compound & case & method & remark & harmonic wavenumber (intensity-weighted mean) [cm-1] \\
\hline
Q³ α-cristobalite SiO₂(101) surface (4.9 SiOH nm⁻²) & band of the antisymmetric N-C stretch of CH3 bonded to N (3 modes per cell) at the reacting site after the step Mg-O-H* + Hf(NMe2)4 → Mg-O-Hf(NMe2)3* + HNMe2 (earlier: MgCp2 binds at O-H and loses Cp as CpH, then H2O replaces the grafted group's Cp with OH, releasing CpH), cell covering 1.6 square nanometres & GGA-PBEsol & such values missed their lab check in r2SCAN+rVV10; the product may have lower forms & 1166 \\